r2SCAN gives monoclinic Co4AsP3Te4 [Cm] a mean distance between the tellurium site and the 4 closest atoms of 2.526 Å.